formula; space group; case; theory; Bader charge of Hf (mean over 4 atoms 3.5 Å from the defect's centre) [e]; Bader charge of O (mean over 2 atoms 3.6 Å from the defect's centre) [e]; Bader charge of Hf (one atom 3.9 Å from the defect's centre) [e]; Bader charge of O (one atom 4.5 Å from the defect's centre) [e]; Bader charge of Hf (one atom 5.4 Å from the defect's centre) [e]
monoclinic hafnium oxide; P2₁/c, #14; Cd dopant on a Hf site (Cd_{Hf}), defect charge of 0; r2SCAN; 2.65; -1.29; 2.63; -0.74; 2.65